DFT results

Q: What does EAM (force field) give for PtWTa2 in Ama2, #40?
A: The Hill-averaged shear modulus GH is 77.04 GPa, the isotropic Young's modulus in the Voigt–Reuss–Hill (VRH) scheme is 206.7 GPa, the ω_max(Γ) of the simulation cell is 238.8 cm^-1, the alloy formation enthalpy from the Pm-3n parent compounds W3Pt and Ta3Pt is -14.90 meV atom⁻¹, the Poisson's ratio (Voigt–Reuss–Hill average) is 0.342 and the polycrystalline longitudinal sound velocity is 4.266 km s⁻¹.

Q: What does PET-OMat-S (machine-learned potential) give for Ta2TiTe4 in C2/m, #12?
A: The Hill-averaged shear modulus GH is 41.18 GPa, the isotropic Young's modulus in the Voigt–Reuss–Hill (VRH) scheme is 102.6 GPa, the Poisson's ratio (Voigt–Reuss–Hill average) is 0.246, the polycrystalline longitudinal sound velocity is 3.676 km s⁻¹, the speed of sound (shear waves, polycrystal) is 2.135 km s⁻¹ and the ΘD (elastic) is 244.0 K.

Q: What does PET-OMat-S (machine-learned potential) give for Zn3NiCo2Ir3Y6 in Imm2, #44?
A: The Hill-averaged shear modulus GH is 33.27 GPa, the isotropic Young's modulus in the Voigt–Reuss–Hill (VRH) scheme is 89.89 GPa, the ω_max(Γ) of the simulation cell is 199.1 cm^-1, the alloy formation enthalpy from the Imm2 parent compounds Y2IrCoZn and Y2IrNiZn is -0.926 meV atom⁻¹, the Poisson's ratio (Voigt–Reuss–Hill average) is 0.351 and the polycrystalline longitudinal sound velocity is 4.140 km s⁻¹.

Task: estimate the PET-OMAD-S (machine-learned potential) result for ordered CdSe0.25Te0.75 in Amm2, #38.
Answer: Hill-averaged shear modulus GH 13.56 GPa, isotropic Young's modulus in the Voigt–Reuss–Hill (VRH) scheme 36.78 GPa, Poisson's ratio (Voigt–Reuss–Hill average) 0.356, polycrystalline longitudinal sound velocity 3.238 km s⁻¹, speed of sound (shear waves, polycrystal) 1.530 km s⁻¹ and ΘD (elastic) 160.3 K

Q: What does EAM (force field) give for Ni2PtCo2 in C2/m, #12?
A: The Hill-averaged shear modulus GH is 62.76 GPa, the isotropic Young's modulus in the Voigt–Reuss–Hill (VRH) scheme is 170.0 GPa, the Poisson's ratio (Voigt–Reuss–Hill average) is 0.355, the polycrystalline longitudinal sound velocity is 4.732 km s⁻¹, the speed of sound (shear waves, polycrystal) is 2.246 km s⁻¹ and the ΘD (elastic) is 333.4 K.

Task: estimate the MACE-MPA-0 (machine-learned potential) result for AlNi12As3 in P4/mmm, #123.
Answer: Hill-averaged shear modulus GH 68.07 GPa, isotropic Young's modulus in the Voigt–Reuss–Hill (VRH) scheme 181.5 GPa, C11 248.9 GPa, C12 146.7 GPa, C13 146.1 GPa and C33 253.2 GPa

Q: What does SevenNet-l3i5 (machine-learned potential) give for Cr4Ga in I4/m?
A: The Hill-averaged shear modulus GH is 37.96 GPa, the isotropic Young's modulus in the Voigt–Reuss–Hill (VRH) scheme is 106.0 GPa, the C11 is 244.8 GPa, the C12 is 130.3 GPa, the C13 is 148.2 GPa and the C33 is 197.6 GPa.

Task: estimate the PET-MAD-S 1.6 (machine-learned potential) result for SrSi2 (strontium disilicide) in P-3m1, #164.
Answer: Hill-averaged shear modulus GH 30.44 GPa, isotropic Young's modulus in the Voigt–Reuss–Hill (VRH) scheme 76.51 GPa, C11 110.6 GPa, C12 43.55 GPa, C13 35.54 GPa and C33 54.84 GPa

Task: estimate the PET-MAD-S 1.6 (machine-learned potential) result for ZnCdHg6Te8 in Pm.
Answer: Hill-averaged shear modulus GH 13.63 GPa, isotropic Young's modulus in the Voigt–Reuss–Hill (VRH) scheme 36.71 GPa, ω_max(Γ) of the simulation cell 167.1 cm^-1, alloy formation enthalpy from the Pmn21 parent compounds CdHg3Te4 and ZnHg3Te4 2.037 meV atom⁻¹, Poisson's ratio (Voigt–Reuss–Hill average) 0.347 and polycrystalline longitudinal sound velocity 2.838 km s⁻¹

Q: What does PET-MAD-S 1.6 (machine-learned potential) give for Sr3Zn2Sn4 in C2/m?
A: The Hill-averaged shear modulus GH is 22.98 GPa, the isotropic Young's modulus in the Voigt–Reuss–Hill (VRH) scheme is 56.88 GPa, the Poisson's ratio (Voigt–Reuss–Hill average) is 0.238, the polycrystalline longitudinal sound velocity is 3.445 km s⁻¹, the speed of sound (shear waves, polycrystal) is 2.021 km s⁻¹ and the ΘD (elastic) is 218.4 K.

Q: What does PET-OMat-S (machine-learned potential) give for Ni9Mn3Pd2Fe in Imm2, #44?
A: The Hill-averaged shear modulus GH is 68.09 GPa, the isotropic Young's modulus in the Voigt–Reuss–Hill (VRH) scheme is 178.7 GPa, the ω_max(Γ) of the simulation cell is 284.8 cm^-1, the alloy formation enthalpy from the Imm2 parent compounds FeMnNi3 and PdMnNi3 is -8.481 meV atom⁻¹, the Poisson's ratio (Voigt–Reuss–Hill average) is 0.312 and the polycrystalline longitudinal sound velocity is 5.298 km s⁻¹.

Task: estimate the SevenNet-l3i5+D3(BJ) (machine-learned potential) result for Sn3Si3N8 in Imm2.
Answer: Hill-averaged shear modulus GH 99.92 GPa, isotropic Young's modulus in the Voigt–Reuss–Hill (VRH) scheme 262.7 GPa, ω_max(Γ) of the simulation cell 846.5 cm^-1, Poisson's ratio (Voigt–Reuss–Hill average) 0.315, hardness (Vickers, empirical estimate) 15.09 GPa and polycrystalline longitudinal sound velocity 7.833 km s⁻¹

Task: estimate the HSE06 hybrid DFT result for In2MgSeSTe2 in P1, #1.
Answer: Hill-averaged shear modulus GH 14.53 GPa, isotropic Young's modulus in the Voigt–Reuss–Hill (VRH) scheme 36.91 GPa, alloy formation enthalpy from the C2 parent compounds MgIn2Se2Te2 and MgIn2S2Te2 0.179 meV atom⁻¹, Poisson's ratio (Voigt–Reuss–Hill average) 0.270, polycrystalline longitudinal sound velocity 3.160 km s⁻¹ and speed of sound (shear waves, polycrystal) 1.773 km s⁻¹

Q: What does rigid-ion Morse (force field) give for ordered Ba0.5Ca0.5O in P4/mmm, #123?
A: The Hill-averaged shear modulus GH is 38.38 GPa, the isotropic Young's modulus in the Voigt–Reuss–Hill (VRH) scheme is 97.63 GPa, the alloy formation enthalpy from the Fm-3m parent compounds BaO and CaO is 187.1 meV atom⁻¹, the Poisson's ratio (Voigt–Reuss–Hill average) is 0.272, the polycrystalline longitudinal sound velocity is 4.963 km s⁻¹ and the speed of sound (shear waves, polycrystal) is 2.777 km s⁻¹.

Q: What does MACE-MPA-0 (machine-learned potential) give for Ni4TiZr2Ge4 in Immm, #71?
A: The Hill-averaged shear modulus GH is 81.75 GPa, the isotropic Young's modulus in the Voigt–Reuss–Hill (VRH) scheme is 208.5 GPa, the ω_max(Γ) of the simulation cell is 285.4 cm^-1, the alloy formation enthalpy from the Immm parent compounds Zr3Ni4Ge4 and Ti3Ni4Ge4 is 11.41 meV atom⁻¹, the Poisson's ratio (Voigt–Reuss–Hill average) is 0.275 and the polycrystalline longitudinal sound velocity is 5.863 km s⁻¹.

Task: estimate the DFT (PBEsol) result for Cs2In2As2O in C2/m.
Answer: Hill-averaged shear modulus GH 16.92 GPa, isotropic Young's modulus in the Voigt–Reuss–Hill (VRH) scheme 41.99 GPa, Poisson's ratio (Voigt–Reuss–Hill average) 0.240, polycrystalline longitudinal sound velocity 3.033 km s⁻¹, speed of sound (shear waves, polycrystal) 1.773 km s⁻¹ and ΘD (elastic) 190.2 K